First-principles data

amorphous Ga-Zn mixed oxide with a molar Ga-to-Zn ratio of 2:1, O atom (bonded to 1 Ga and 3 Zn; 3.70 Å from the defect) at an O vacancy (charge 0; the missing O was bonded to 2 Ga and 1 Zn; nearest metals Ga at 1.7 Å, Zn at 1.7 Å, Ga at 2.4 Å, Ga at 3.2 Å and Ga at 3.5 Å); HSE06 on r²SCAN geometries (remark: such values missed their lab check; a learned potential made the glass); quadrupole coupling C_Q of ¹⁷O: -1.98 MHz
amorphous oxide with a metal composition of In:Ga:Zn = 5:1:6, O atom (bonded to 2 In and 2 Zn; 2.85 Å from the defect) at interstitial H (charge -1; as H on metal; nearest metals In at 1.8 Å, Ga at 2.2 Å, Zn at 2.6 Å, Zn at 2.7 Å and Ga at 2.9 Å); LAK on r²SCAN geometries (remark: such values missed their lab check; a learned potential made the glass; usually not the lowest form at this charge); quadrupole coupling C_Q of ¹⁷O: -2.73 MHz
amorphous In-Ga mixed oxide with a molar In-to-Ga ratio of 1:5, O atom (bonded to 1 In and 2 Ga; 2.67 Å from the defect) at an O vacancy (charge 0; the missing O was bonded to 3 Ga; nearest metals Ga at 1.9 Å, Ga at 2.2 Å, Ga at 2.4 Å, Ga at 2.6 Å and Ga at 3.9 Å); r²SCAN (remark: such values missed their lab check; a learned potential made the glass); quadrupole coupling C_Q of ¹⁷O: 1.88 MHz; field-gradient asymmetry η: 0.84
Ga2O3 (amorphous), O atom (bonded to 3 Ga; 3.05 Å from the defect) at interstitial H (charge +1; as a hydroxyl; nearest metals Ga at 2.4 Å, Ga at 2.5 Å, Ga at 3.0 Å, Ga at 3.1 Å and Ga at 3.2 Å); r²SCAN (remark: such values missed their lab check; a learned potential made the glass); quadrupole coupling C_Q of ¹⁷O: 5.92 MHz; field-gradient asymmetry η: 0.42
amorphous In-Ga mixed oxide with a molar In-to-Ga ratio of 1:2, O atom (bonded to 3 In and 1 Ga; 3.99 Å from the defect) at an O vacancy holding two H (charge 0; as two H on metals; the missing O was bonded to 3 Ga; nearest metals Ga at 1.9 Å, Ga at 2.3 Å, Ga at 2.4 Å, Ga at 2.9 Å and Ga at 3.0 Å); HSE06 on r²SCAN geometries (remark: such values missed their lab check; a learned potential made the glass); quadrupole coupling C_Q of ¹⁷O: 4.66 MHz
amorphous oxide with a metal composition of In:Ga:Zn = 3:2:1, O atom (bonded to 3 In and 1 Ga at 1.98 to 2.29 Å), defect-free, melt-quenched sample 3; r²SCAN (remark: such values missed their lab check; a learned potential made the glass); quadrupole coupling C_Q of ¹⁷O: 3.22 MHz; field-gradient asymmetry η: 0.75
amorphous oxide with a metal composition of In:Ga:Zn = 4:1:1, O atom (bonded to 2 In and 1 Zn; 2.66 Å from the defect) at an O vacancy holding one H (charge -1; as H on metal; the missing O was bonded to 3 In; nearest metals In at 2.0 Å, In at 2.1 Å, In at 2.3 Å, In at 3.1 Å and In at 3.3 Å); LAK on r²SCAN geometries (remark: such values missed their lab check; a learned potential made the glass; metals trap two of the electrons, and in HSE06 such forms are almost never as stable as charge +1; includes a lasting rearrangement of the glass); quadrupole coupling C_Q of ¹⁷O: 5.67 MHz
amorphous In-Ga mixed oxide with a molar In-to-Ga ratio of 3:1, O atom (bonded to 4 In at 2.06 to 2.27 Å), defect-free, melt-quenched sample 5; HSE06 on r²SCAN geometries (remark: such values missed their lab check; a learned potential made the glass); quadrupole coupling C_Q of ¹⁷O: -1.76 MHz